We ran HSE06 on Al2YGe2 (P-3m1, No. 164) (remark: doubtful: it includes the strain energy of another functional's geometry) and found that its E_f is -0.48 eV atom⁻¹.
We ran PBEsol on LiNbO3-type zinc metastannate (biaxially strained by +3% in the (11-20) plane) and found that its volume is 11.6 Å3/atom.
When Au2CdPbS2Se2 (Fmm2) (on the lattice of Ag2CdPbS2Se2) is calculated with vdW-DF3-opt1, the electronic density of states near the Fermi level (within about 0.2 eV) is 0.450 states/eV per atom.
We ran SevenNet-l3i5 (machine-learned potential) on monoclinic AlNbO4 (C2/m) (+1.5% uniaxial strain along [010]) and found that its strain energy per atom is 1.938 meV/atom and its applied uniaxial stress (σ > 0 for tension) is 3.384 GPa.
When Sn2PbSrO6 (R3, No. 146) (uniaxially strained by -1.6% along [0001]) is calculated with PBEsol+D3(BJ), the volume is 14.5 Å3/atom.
When Zn2Cu (P4/nmm) (-3.6% biaxial strain in the (001) plane) is calculated with TPSS, the calculated E_gap is 0.00 eV.
When Cu2AlGaSe4 (I-4) is calculated with r2SCAN, the wavenumber of the lowest-lying optical phonon at the Brillouin zone centre (negative if imaginary) is 65.10 1/cm.
We ran PBEsol on LiC2Se2 (C2/m, No. 12) and found that its bulk modulus B is 17 GPa.